First-principles data

formula & symmetry & theory & remark & result \\
\hline
HfZrN$_2$O & I4mm & DFT (LDA) & doubtful & hole mass (harmonic mean over directions) 0.575 m_e \\
Al3As2Sb & Imm2 & HLE17 & doubtful & hole mass (harmonic mean over directions) 0.273 m_e \\
Cu$_2$B$_2$SSe$_3$ & C2 & r²SCAN+D3(BJ) & - & hole mass (harmonic mean over directions) 0.389 m_e \\
BiSb$_3$S$_4$Br$_4$ & P1 & DFT (LDA) & doubtful & hole mass (harmonic mean over directions) 0.961 m_e \\
Cu$_3$NbSe$_3$Te & R3m & r²SCAN+D3(BJ)-ATM & - & hole mass (harmonic mean over directions) 0.524 m_e \\
Al$_3$Sb$_2$As & Cm & DFT-r2SCAN & - & hole mass (harmonic mean over directions) 0.227 m_e \\
AuAlS$_2$ & I$\bar{4}$2d & mBJ & doubtful & hole mass (harmonic mean over directions) 1.490 m_e \\
LiGaSSe & Cm & r²SCAN+D3(BJ) & - & hole mass (harmonic mean over directions) 0.601 m_e \\
InAlSSe & Pm & r²SCAN+D3(BJ) & - & hole mass (harmonic mean over directions) 0.448 m_e; highest zone-centre vibration of the computed cell 444.1 cm⁻¹ \\
ScGaAlN$_3$ & I4mm & vdW-DF-C09 & - & hole mass (harmonic mean over directions) 0.320 m_e \\
AuGaS$_2$ & Cc & DFT (LDA) & - & hole mass (harmonic mean over directions) 0.341 m_e; shear modulus (Hill average) 20.22 GPa; Young's modulus (Hill average) 52.57 GPa; Poisson's ratio (Hill average) 0.300; longitudinal speed of sound in a polycrystal 3.214 km/s \\
RbSnAlF6 & P1 & AM05 & - & hole mass (harmonic mean over directions) 2.105 m_e \\
RbTaSI$_4$ & C2 & DFT (LDA) & doubtful & hole mass (harmonic mean over directions) 0.916 m_e \\
Be$_6$S$_5$O & P31m & DFT-r2SCAN & - & hole mass (harmonic mean over directions) 0.592 m_e; highest zone-centre vibration of the computed cell 672.3 cm⁻¹; energy of mixing from BeO and BeS in the P63mc structure 106.2 meV/atom \\
K$_3$Pr$_2$YS$_6$ & C2/m & DFT-HSE06 & - & hole mass (harmonic mean over directions) 0.612 m_e; largest spin moment on one atom 1.974 μB \\
BaMgAu$_2$V$_2$O$_8$ & P$\bar{3}$ & DFT-PBEsol & doubtful & hole mass (harmonic mean over directions) 1.376 m_e \\
Sn$_2$HfSiO$_8$ & C2/m & DFT-PBEsol & - & hole mass (harmonic mean over directions) 1.665 m_e; shear modulus (Hill average) 107.4 GPa; Young's modulus (Hill average) 276.3 GPa; Poisson's ratio (Hill average) 0.286; longitudinal speed of sound in a polycrystal 7.069 km/s \\
SrBaNa$_2$P$_2$ & P$\bar{4}$m2 & DFT-r2SCAN & - & hole mass (harmonic mean over directions) 1.211 m_e \\
TlInTi$_2$O$_7$ & C2 & DFT-r2SCAN & - & hole mass (harmonic mean over directions) 1.323 m_e; highest zone-centre vibration of the computed cell 862.5 cm⁻¹; energy of mixing from In2Ti2O7 and Tl2Ti2O7 in the C2/m structure -0.946 meV/atom \\
BSiPN$_4$ & R3 & r²SCAN+rVV10 & - & hole mass (harmonic mean over directions) 1.159 m_e \\
BaHfIrAl & F$\bar{4}$3m & DFT-r2SCAN & doubtful: the gap is so narrow that the bands may be inverted & hole mass (harmonic mean over directions) 0.185 m_e \\
RbMg$_4$Sb$_3$ & P4/mmm & TASK & - & hole mass (harmonic mean over directions) 0.600 m_e \\
Na$_2$Au$_2$Ba$_2$TeSe$_3$ & P1 & DFT-PBEsol & doubtful & hole mass (harmonic mean over directions) 0.662 m_e \\
Ga$_2$AlPSb$_2$ & Imm2 & DFT-PBEsol & doubtful: the gap is so narrow that the bands may be inverted & hole mass (harmonic mean over directions) 0.079 m_e \\